Simulation summary

Q: What does DFT (PBEsol) give for tetragonal Mo₂Co (I4/mcm)?
A: The bulk modulus is 285 GPa.

Task: estimate the r2SCAN meta-GGA result for tetragonal Rb₂MoOCl₅ (I4mm) (biaxial ε∥ = +1%, (110) plane).
Answer: lattice constant a 7.089 Å, lattice constant c 9.884 Å, density 3.077 g/cm³, mean distance to the nearest neighbour 2.504 Å, shortest distance from Rb to its first shell of neighbours 3.497 Å and longest distance from Rb to its first shell of neighbours 3.593 Å

Task: estimate the DFT-LDA result for monoclinic Au₃In₃S₃Te₂Se (Cm).
Answer: density of states within about 0.4 eV of the Fermi level 0.316 states/eV per atom

Q: What does r2SCAN meta-GGA give for tetragonal Ac₂HfN₂S₂ (I4/mmm) (uniaxial strain ε = -1.5% along [001])?
A: The hole mass (harmonic mean over directions) is 0.384 m_e, the energy relative to the unstrained cell is 2.473 meV/atom and the uniaxial stress, positive in tension is -2.582 GPa.

Task: estimate the r²SCAN+rVV10 result for cubic carbon dioxide (Fm-3m) (pressure: 6 GPa).
Answer: density 3.418 g/cm³, mean distance to the nearest neighbour 1.908 Å and shortest distance from C to another atom 1.908 Å
When CO2 (dry ice, Pa-3) at ambient pressure is measured, the density is 1560 kg/m³.

Task: estimate the DFT-LDA result for orthorhombic SrNi₂O₃ (Cmmm) (remark: doubtful).
Answer: net magnetic moment 0.12 μB/atom

Task: estimate the DFT (PBEsol) result for orthorhombic ordered Mg₀.₅Hg₀.₅SnSe₂ (Imma) (ordered, space group Imma, 62% unlike pairs).
Answer: formation energy -0.53 eV/atom

Q: What does v2-sregTM give for tetragonal FeNi₆Ge (P4/mmm) (uniaxial strain ε = +1.6% along [001])?
A: The density of states within about 0.2 eV of the Fermi level is 0.656 states/eV per atom, the spin polarisation near the Fermi level is -51.61 % and the largest spin moment on one atom is 2.992 μB.

Q: What does r²SCAN+SOC give for Mg3Y4Fe2 (P2/m)?
A: The density of states within about 0.2 eV of the Fermi level is 0.795 states/eV per atom, the largest spin moment on one atom is 2.314 μB and the largest orbital moment on one atom, in size is 0.040 μB.

Q: What does r2SCAN meta-GGA give for orthorhombic Mo₄Co₃Ir (Pmm2) (pressure: 2 GPa)?
A: The volume is 13.2 Å³/atom.

Q: What does r2SCAN meta-GGA give for trigonal dimolybdenum nitride (P-31m)?
A: The formation energy is -0.32 eV/atom.
When Mo2N (phase not stated) is measured, the formation enthalpy is -19.5 kcal/mol (298 K).

Q: What does mTASK give for orthorhombic BaAg₂GeSe₂Te₂ (Fmm2) (cell parameters taken from BaAg₂SiSe₂Te₂)?
A: The calculated smallest direct gap is 0.896 eV.

Q: What does MS2 give for Ba2BiVN4 (P4mm) (remark: doubtful: it includes the strain energy of another functional's geometry)?
A: The formation energy is -0.39 eV/atom.

Q: What does r2SCAN meta-GGA give for monoclinic Y₂SnTe₄ (Cm) (pressure: 2 GPa)?
A: The volume is 33.4 Å³/atom.

Task: estimate the HSE06+D3 result for triclinic C₄H₆Cl₁₀Ge₄ (P-1) (uniaxial strain ∥ [010]: +1%, transverse dimensions constant).
Answer: calculated band gap 5.36 eV

Q: What does HSE06 hybrid DFT give for wurtzite-stannite Cu₂HgGeS₄ (Pmn2₁)?
A: The calculated smallest direct gap is 1.296 eV.
In the lab, it shows a band gap of 1.6 eV (high-temperature orthorhombic).